First-principles data

Al1 As5 Ga4 (Imm2, No. 44)
functional: PET-OMAD-S (machine-learned potential)
remark: without LO-TO splitting
top optical phonon: 350 cm-1

Ge5 Si1 (100) surface (Imm2, No. 44), 8.1 Å film, hydrogen-capped
functional: PBE0@PBE
electron affinity: 2.87 eV

Hf1 O8 Sn3 (P2/m, No. 10)
functional: MACE-MPA-0 (machine-learned potential)
volume: 12.6 Å³/atom

Bi, (11-20) thin film, about 12 Å thick, with Sn for the outermost Bi
functional: DFT (PBEsol)
density of states within about 0.2 eV of the Fermi level: 0.571 states/eV per atom

Hg1 Pb3 Se1 Te3 (Amm2, No. 38)
functional: DFT (PBEsol)
lattice constant a: 4.532 Å
lattice constant b: 12.12 Å
lattice constant c: 9.267 Å
density: 8.377 g/cm³
mean distance to the nearest neighbour: 2.900 Å
shortest distance between two atoms: 2.889 Å

wurtzite SiC (10-10) surface, 16.1 Å film, hydrogen-capped
functional: HSE06@PBE
electron affinity: 1.99 eV

Cr2MnO4 (Fd-3m)
functional: DFT (PBEsol)
remark: not the ground state
net moment: 1.57 μB/atom
measured: saturation moment per atom = 0.176 μB

Al1 As2 Sc1 (R-3m, No. 166)
functional: DFT-LDA
energy of formation: -0.77 eV/atom